Computed values

## glassy Zr2Al2O7, reaction Al-O + H2 → Al-H + H-O of one molecule with one Al-O bond, for cleavage of one typical Al–O bond of length 1.73 Å, Al center bound to 4 O, departing O bound to 2 Al and 1 Zr, angles at O of 117° and 130° to the bond
transition-state theory on r²SCAN+rVV10 results
remark: not checked against measurements; a learned potential made the glass; other bonds change too; may be several orders of magnitude too high; the search is unsure in glasses with a metal; rough, as the saddle's unstable mode wasn't resolved; the attacked bond doesn't fully break; no tunnelling or back reaction
log10(r/s⁻¹) for the per-bond rate r at 25 °C and an equilibrium gas pressure of 1 bar: -33.7

## glassy Zn2SiO4, reaction Zn-O + H2 → Zn-H + H-O of one molecule with one Zn-O bond, one scissile bond of 3.4 Å picked for a low-energy TS, attacked Zn centre bearing 3 O, departing O bearing 1 Si and 1 Zn at 107° and 120° to the scissile bond
transition-state theory on r²SCAN+rVV10 results
remark: not checked against measurements; a learned potential made the glass; other bonds change too; may be several orders of magnitude too high; the search is unsure in glasses with a metal; reducing the cations instead may be far more favourable; the attacked bond doesn't fully break; counted from a lower form of the glass; no tunnelling or back reaction
log10(r/s⁻¹) for the per-bond rate r at 25 °C and an equilibrium gas pressure of 1 bar: 5.6

## glassy Al2SiO5, reaction Al-O + NH3 → Al-NH2 + H-O of one molecule with one Al-O bond, one 1.72 Å bond screened for low saddle-point and product energies, nearest neighbours 4 O for the attacked Al and 2 Al for the leaving O, whose bond angle is 169°
transition-state theory on r²SCAN+rVV10 results
remark: not checked against measurements; a learned potential made the glass; other bonds change too; the search is unsure in glasses with a metal; the attacked bond doesn't fully break; no tunnelling or back reaction
log10(r/s⁻¹) for the per-bond rate r at 400 °C and an equilibrium gas pressure of 1 bar: 2.7
log10(r/s⁻¹) for the per-bond rate r at 900 °C and an equilibrium gas pressure of 1 bar: 6.0

## amorphous Na2Si2O5, reaction Na-O + NH3 → Na-NH2 + H-O of one molecule with one Na-O bond, at one 2.2 Å bond picked for a low transition state and for a low product, with the attacked Na bonded to 3 O, and the leaving O to 1 Si and 2 Na at angles of 87° and 145° to the bond
transition-state theory on r²SCAN+rVV10 results
remark: not checked against measurements; a learned potential made the glass; other bonds change too; may be several orders of magnitude too high; the search is unsure in glasses with a metal; includes a lasting rearrangement of the glass; no tunnelling or back reaction
log10(r/s⁻¹) for the per-bond rate r at 25 °C and an equilibrium gas pressure of 1 bar: -2.4

## amorphous Nb2O5, reaction Nb-O + CH3OH → Nb-OCH3 + H-O of one molecule with one Nb-O bond, at one 1.83 Å bond picked as typical, with the attacked Nb bonded to 5 O, and the leaving O to 2 Nb at an angle of 136° to the bond
transition-state theory on r²SCAN+rVV10 results
remark: not checked against measurements; a learned potential made the glass; other bonds change too; may be several orders of magnitude too high; the search is unsure in glasses with a metal; the attacked bond doesn't fully break; includes a lasting rearrangement of the glass; the search may have missed a lower form; no tunnelling or back reaction
log10(r/s⁻¹) for the per-bond rate r at 25 °C and an equilibrium gas pressure of 1 bar: -5.2

## glassy La2Si2O7, reaction Si-O + HF → Si-F + H-O of one molecule with one Si-O bond, a single typical 1.66 Å bond between the attacked Si (bound to 4 O) and the leaving O (bound to 2 Si, bond angle 118°)
transition-state theory on r²SCAN+rVV10 results
remark: not checked against measurements; a learned potential made the glass; other bonds change too; the search is unsure in glasses with a metal; the highest of 2 saddles; rough, as the saddle's unstable mode wasn't resolved; the attacked bond doesn't fully break; no tunnelling or back reaction
log10(r/s⁻¹) for the per-bond rate r at 400 °C and an equilibrium gas pressure of 1 bar: 0.8
log10(r/s⁻¹) for the per-bond rate r at 900 °C and an equilibrium gas pressure of 1 bar: 2.8

## non-crystalline SiBCN with 8 atom % H (represented by Si28B24N54C8H10), reaction Si-C + CH3OH → Si-OCH3 + H-C of one molecule with one Si-C bond, site selected as typical, Si–C distance 1.9 Å, first shell of 3 N and 1 C for the attacked Si, 2 B and 2 Si for the leaving C, Si–C–neighbor angles 99°, 107°, 119°
transition-state theory on r²SCAN+rVV10 results
remark: not checked against measurements; the glass is a bond-switching model; other bonds change too; this glass's gap and easiest reactions may be those of defects; may be several orders of magnitude too high; the highest of 2 saddles; no tunnelling or back reaction
log10(r/s⁻¹) for the per-bond rate r at 25 °C and an equilibrium gas pressure of 1 bar: -108.9

## amorphous GeS2, reaction Ge-S + NH3 → Ge-NH2 + H-S of one molecule with one Ge-S bond, at one 2.22 Å bond picked as typical, with the attacked Ge bonded to 4 S, and the leaving S to 2 Ge at an angle of 100° to the bond
transition-state theory on r²SCAN+rVV10 results
remark: not checked against measurements; a learned potential made the glass; other bonds change too; may be several orders of magnitude too high; the highest of 2 saddles; no tunnelling or back reaction
log10(r/s⁻¹) for the per-bond rate r at 25 °C and an equilibrium gas pressure of 1 bar: -15.3

## glassy CaMgSi2O6, reaction Ca-O + H2 → Ca-H + H-O of one molecule with one Ca-O bond, a single representative Ca–O bond, 2.47 Å, whose attacked Ca has 5 O nearest neighbours and whose leaving O has 1 Si, 2 Mg and 1 Ca at angles of 92°, 97° and 117° to it
transition-state theory on r²SCAN+rVV10 results
remark: not checked against measurements; a learned potential made the glass; other bonds change too; may be several orders of magnitude too high; the search is unsure in glasses with a metal; rough, as the saddle's unstable mode wasn't resolved; includes a lasting rearrangement of the glass; no tunnelling or back reaction
log10(r/s⁻¹) for the per-bond rate r at 25 °C and an equilibrium gas pressure of 1 bar: -41.4

## amorphous GeSe2, reaction Ge-Se + HF → Ge-F + H-Se of one molecule with one Ge-Se bond, at one 2.41 Å bond picked as typical, with the attacked Ge bonded to 4 Se, and the leaving Se to 2 Ge at an angle of 103° to the bond
transition-state theory on r²SCAN+rVV10 results
remark: not checked against measurements; a learned potential made the glass; rough, as the saddle's unstable mode wasn't resolved; includes a lasting rearrangement of the glass; a higher saddle may lie on the way; no tunnelling or back reaction
log10(r/s⁻¹) for the per-bond rate r at 400 °C and an equilibrium gas pressure of 1 bar: -1.6
log10(r/s⁻¹) for the per-bond rate r at 900 °C and an equilibrium gas pressure of 1 bar: 1.6

## glassy InGaZnO4, reaction In-O + NH3 → In-NH2 + H-O of one molecule with one In-O bond, one scissile bond of 2.12 Å picked for a low-energy TS, attacked In centre bearing 6 O, departing O bearing 1 Zn and 2 In at 116° and 138° to the scissile bond
transition-state theory on r²SCAN+rVV10 results
remark: not checked against measurements; a learned potential made the glass; other bonds change too; may be several orders of magnitude too high; the search is unsure in glasses with a metal; no tunnelling or back reaction
log10(r/s⁻¹) for the per-bond rate r at 25 °C and an equilibrium gas pressure of 1 bar: -7.4

## glassy Hf2Si2O5N2, reaction Si-O + NH3 → Si-NH2 + H-O of one molecule with one Si-O bond, attack on Si bonded to 2 O and 2 N at one representative 1.65 Å bond, displacing O bonded to 1 Si and 2 Hf at 85° and 133° to the breaking bond
transition-state theory on r²SCAN+rVV10 results
remark: not checked against measurements; a learned potential made the glass; other bonds change too; may be several orders of magnitude too high; the search is unsure in glasses with a metal; the highest of 2 saddles; includes a lasting rearrangement of the glass; a higher saddle may lie on the way; no tunnelling or back reaction
log10(r/s⁻¹) for the per-bond rate r at 25 °C and an equilibrium gas pressure of 1 bar: -46.4

## glassy Si2N2O, reaction Si-O + H2S → Si-SH + H-O of one molecule with one Si-O bond, one representative site, d(Si–O) = 1.61 Å, ∠Si–O–Si = 163°, attacked Si bound to 1 O + 3 N, leaving O to 2 Si
transition-state theory on r²SCAN+rVV10 results
remark: not checked against measurements; a learned potential made the glass; other bonds change too; the highest of 2 saddles; a higher saddle may lie on the way; no tunnelling or back reaction
log10(r/s⁻¹) for the per-bond rate r at 400 °C and an equilibrium gas pressure of 1 bar: -23.1
log10(r/s⁻¹) for the per-bond rate r at 900 °C and an equilibrium gas pressure of 1 bar: -11.5

## glassy MgAl2O4, reaction Mg-O + HF → Mg-F + H-O of one molecule with one Mg-O bond, one scissile bond of 2.01 Å picked for a low-energy TS, attacked Mg centre bearing 5 O, departing O bearing 2 Al and 1 Mg at 98° and 151° to the scissile bond
transition-state theory on r²SCAN+rVV10 results
remark: not checked against measurements; a learned potential made the glass; other bonds change too; may be several orders of magnitude too high; the search is unsure in glasses with a metal; the attacked bond doesn't fully break; no tunnelling or back reaction
log10(r/s⁻¹) for the per-bond rate r at 25 °C and an equilibrium gas pressure of 1 bar: 10.5